Calculated properties

alpha-Al2O3 (#167), Al-site Ge, total magnetic moment 1 μB for q = 0 and 0 μB for q = -1 by r²SCAN (remark: one charge is never the lowest (negative U); this method missed its lab check) => (0/−) thermodynamic transition level above the valence band edge 4.52 eV, (0/−) thermodynamic transition level below the conduction band edge 2.63 eV
monoclinic ZrO2 (P21/c), Mo on Zr's site, in its lowest form at each charge by r²SCAN (remark: not checked against measurements) => (+/0) thermodynamic transition level above the valence band edge 2.11 eV, pressure coefficient of ε(+1/0) − EV 12 meV/GPa, pressure coefficient of the energy separation from the (+1/0) level up to the CBM -11 meV/GPa
wurtzite GaN, N self-interstitial neighboring Ga-site Sc, total magnetic moment 2 μB for q = +1 and 1 μB for q = 0 by HSE06 => (+/0) thermodynamic transition level above the valence band edge 1.39 eV, (+/0) thermodynamic transition level below the conduction band edge 1.82 eV
Ga3AlP4 (P-43m), Ba on Al's site, an ordered alloy by r2SCAN with HSE06 band edges (remark: this method missed its lab check) => (+/0) thermodynamic transition level above the valence band edge 0.37 eV, (+/0) thermodynamic transition level below the conduction band edge 1.92 eV, (0/−) thermodynamic transition level above the valence band edge 1.01 eV, (0/−) thermodynamic transition level below the conduction band edge 1.27 eV
CN4Si2 (#41), C-site Y by DD-RSH-CAM (remark: this method missed its lab check) => (3+/+) thermodynamic transition level above the valence band edge 2.30 eV, (3+/+) thermodynamic transition level below the conduction band edge 5.15 eV, (+/0) thermodynamic transition level above the valence band edge 2.99 eV, (+/0) thermodynamic transition level below the conduction band edge 4.47 eV, (0/−) thermodynamic transition level above the valence band edge 3.72 eV, (0/−) thermodynamic transition level below the conduction band edge 3.74 eV
4H-SiC (P63mc), As on Si's site next to Cl on C's site, on the hexagonal site of Si and the quasi-cubic site of C, net spin 1 μB at charge +3 and 0 μB at charge +2 by HISS (remark: the pair isn't bound at some charges; this method missed its lab check) => (3+/2+) thermodynamic transition level above the valence band edge 1.19 eV, (3+/2+) thermodynamic transition level below the conduction band edge 2.49 eV
cubic O3Y2 (#206), B at an interstitial site by r2SCAN with HSE06 band edges (remark: a lower state may be missing; a charge may not be stable; the carriers may be the host's own; the host's gap may be too narrow) => (2−/3−) thermodynamic transition level above the valence band edge 5.53 eV, (2−/3−) thermodynamic transition level below the conduction band edge 0.13 eV
stibnite S3Sb2, Sb-site Y, Wyckoff 4c, CN = 5 (S), d_avg = 2.70 Å by DD-RSH-CAM (remark: a lower state may be missing; the carriers may be the host's own) => (2+/0) thermodynamic transition level above the valence band edge 0.44 eV, (2+/0) thermodynamic transition level below the conduction band edge 1.37 eV, (0/2−) thermodynamic transition level above the valence band edge 1.45 eV, (0/2−) thermodynamic transition level below the conduction band edge 0.36 eV
A-type La2O3, La-site C, total magnetic moment 1 μB for q = -4 and 0 μB for q = -5 by r²SCAN (remark: the same atoms are lower as another defect; an unsure charge correction; this method missed its lab check) => (4−/5−) thermodynamic transition level above the valence band edge 3.63 eV, (4−/5−) thermodynamic transition level below the conduction band edge 0.60 eV
rutile O2Sn (#136), Sn-site Cr, total magnetic moment 1 μB for q = +1 and 2 μB for q = 0 by HISS (remark: the spin is unsure; this method missed its lab check) => (+/0) thermodynamic transition level above the valence band edge 0.44 eV, (+/0) thermodynamic transition level below the conduction band edge 3.61 eV
cubic AsGa, Ga on the As site neighboring Ga-site B, global-minimum configuration found for each charge state by r²SCAN (remark: the spin is unsure) => (+/0) thermodynamic transition level above the valence band edge 0.04 eV, pressure coefficient of ε(+1/0) − EV -10 meV/GPa, pressure coefficient of the energy separation from the (+1/0) level up to the CBM 121 meV/GPa
o-HfO2 (#29), Hf-site Ta neighboring Hf-site Si, global-minimum configuration found for each charge state by DD-r2SCAN (remark: its two charges lie on unlike sites or axes; not checked against measurements) => (+/−) thermodynamic transition level above the valence band edge 5.36 eV, pressure coefficient of ε(+1/-1) − EV 17 meV/GPa, pressure coefficient of the energy separation from the (+1/-1) level up to the CBM -6 meV/GPa
Zn adatom on a freestanding 2H-MoS2 monolayer by r2SCAN+rVV10+SOC (remark: such values missed their lab check) => (+/0) thermodynamic transition level above the valence band edge 0.31 eV, (+/0) thermodynamic transition level below the conduction band edge 1.42 eV, (+1/0) charge transition level relative to the vacuum level -5.81 eV
wurtzite AlN (#186), Al vacancy neighboring Al-site Sc, spin magnetic moments of 1 and 0 μB in charge states -2 and -3, respectively, metastable in charge state -2 by HISS (remark: this method missed its lab check) => (2−/3−) thermodynamic transition level above the valence band edge 3.27 eV, (2−/3−) thermodynamic transition level below the conduction band edge 3.34 eV
Al7BN8 (#8), Al-site Ru, alloy with ordered site occupancy, 4b crystallographic site with 4 adjacent nitrogen atoms, 1.90 Å away on average by r2SCAN with HSE06 band edges (remark: less sure for a partly filled d or f shell; the host's gap may be too narrow) => (−/2−) thermodynamic transition level above the valence band edge 4.12 eV, (−/2−) thermodynamic transition level below the conduction band edge 0.97 eV
zircon (O4SiZr), Zr-site Sr by r2SCAN with HSE06 band edges + a polaron self-interaction correction (remark: a charge may not be stable; the host's gap may be too narrow; the carriers probably lie mostly on the host's atoms) => (−/2−) thermodynamic transition level above the valence band edge 1.30 eV, (−/2−) thermodynamic transition level below the conduction band edge 5.15 eV
MgSe2Zn (#115), Zn-site Mn, chemically ordered alloy by r2SCAN+rVV10 with HSE06 band edges (remark: not converged with the cell's size; less sure for a partly filled d or f shell; the host's gap may be too narrow; this method missed its lab check) => (+/0) thermodynamic transition level above the valence band edge 0.18 eV, (+/0) thermodynamic transition level below the conduction band edge 2.76 eV
zinc-blende GeSi (#216), Si-site Re, ordered alloy, ground-state structure in each charge state by DD-r2SCAN (remark: not checked against measurements) => (0/−) thermodynamic transition level above the valence band edge 0.41 eV, pressure coefficient of ε(0/-1) − EV -4 meV/GPa, pressure coefficient of the energy separation from the (0/-1) level up to the CBM -13 meV/GPa
cubic AsB, As on the B site, total magnetic moment 0 μB for q = +2 and 1 μB for q = +1 by r²SCAN (remark: this method missed its lab check) => (2+/+) thermodynamic transition level above the valence band edge 0.47 eV, (2+/+) thermodynamic transition level below the conduction band edge 0.91 eV
low quartz (O2Si), Si-site Sn neighboring Si-site P, total magnetic moment 0 μB for q = +1 and 1 μB for q = 0 by r²SCAN (remark: this method missed its lab check) => (+/0) thermodynamic transition level above the valence band edge 3.89 eV, (+/0) thermodynamic transition level below the conduction band edge 2.71 eV
Al3N4Y (#8), Al-site Au, ordered-alloy cell, site 2a, N coordination number 4, mean interatomic distance to these N atoms 1.96 Å by r2SCAN with HSE06 band edges (remark: spin-orbit coupling matters here, and is left out; less sure for a partly filled d or f shell; the host's gap may be too narrow) => (0/−) thermodynamic transition level above the valence band edge 0.95 eV, (0/−) thermodynamic transition level below the conduction band edge 2.76 eV, (−/2−) thermodynamic transition level above the valence band edge 1.69 eV, (−/2−) thermodynamic transition level below the conduction band edge 2.02 eV
monoclinic Ga2O3, O self-interstitial neighboring Ga-site In, global-minimum configuration found for each charge state by r²SCAN (remark: the pair may not be bound; not checked against measurements) => (+/0) thermodynamic transition level above the valence band edge 0.60 eV, pressure coefficient of ε(+1/0) − EV -3 meV/GPa, pressure coefficient of the energy separation from the (+1/0) level up to the CBM 48 meV/GPa
GaSb-I, Ga-site Cu, global-minimum configuration found for each charge state by HSE06 (remark: not checked against measurements) => (−/2−) thermodynamic transition level above the valence band edge 0.18 eV, pressure coefficient of ε(-1/-2) − EV 7 meV/GPa, pressure coefficient of the energy separation from the (-1/-2) level up to the CBM 146 meV/GPa
orthorhombic GeSe, Ge-site Cd by HSE06 (remark: a charge may not be stable) => (0/−) thermodynamic transition level above the valence band edge 1.16 eV, (0/−) thermodynamic transition level below the conduction band edge 0.21 eV, (−/2−) thermodynamic transition level above the valence band edge 1.23 eV, (−/2−) thermodynamic transition level below the conduction band edge 0.14 eV